DFT results

Task: estimate the TASK result for the Ca3SeC3 (11-20) surface in P-6m2 (thickness t = 4.0 Å).
Answer: electron affinity 0.64 eV

Task: estimate the HSEsol result for the (10-10) surface of Cd5ZnTe6 in P31m (13.6 Å film).
Answer: electron affinity 3.71 eV